Calculated properties

When the Ta-Rh-Pd compound Ta3Rh3Pd2 (Pmmm) is calculated with r2SCAN meta-GGA, the small-sphere absorption in water over the 400–700 nm range is 10 μm²/μm³ and the small-sphere absorption in water over the 700–1350 nm range is 3.5 μm²/μm³.
When Sc4BBi2 (I4/mmm) is calculated with r2SCAN meta-GGA, the small-sphere absorption in water over the 400–700 nm range is 12 μm²/μm³ and the small-sphere absorption in water over the 700–1350 nm range is 5.7 μm²/μm³.
When FeAsSe (Pmn2_1) is calculated with r2SCAN meta-GGA, the number of 4p electrons per selenium atom in filled states is 4.3 and the Se 4p-band center vs. E_F (occupied states) is -4.55 eV.
We ran r2SCAN meta-GGA on the Hf-Mo-Cu compound HfMoCu (P4/nmm) and found that its shear elastic modulus is 81.4 GPa, its elastic modulus (E) is 212 GPa, its Poisson's ratio ν is 0.30, its density is 11.6 g/cm³, its incompressibility K is 176 GPa and its universal anisotropy index (5G_V/G_R + K_V/K_R − 6) is 0.03.